Computed values

r2SCAN meta-GGA predicts that BaPtSi4 (C2/m) has a nearest-neighbour spacing d(Si–Si) of 2.39 angstrom, a shortest Pt–Si bond length of 2.43 angstrom and a shortest Ba–Si bond length of 3.18 angstrom. r2SCAN meta-GGA gives Sc5Cu2Bi (I4/mcm) a 450 nm reflectance of 34 %, a 550 nm reflectance of 38 %, a 633 nm reflectance of 46 % and a 650 nm reflectance of 47 %. r2SCAN meta-GGA gives TiNi2Au (Pmmn) an optical dielectric constant (real part, 633 nm) of 6.1 and an ε_2 at 633 nm of 30. r2SCAN meta-GGA gives AlTi3N4 (Pm-3m) (remark: metallic, and in good metals electrons carry most of the heat) an electronic thermal conductivity from the Wiedemann–Franz law at room temperature of 33 W/m-K, a K/μ of 1.43, a longitudinal speed of sound of 10.4 km/s, a transverse sound velocity of 6.28 km/s, a Debye velocity of 6.95 km/s, a Debye temperature (Θ_D) of 985 K and a minimum lattice contribution to the thermal conductivity of 2.9 W/m-K.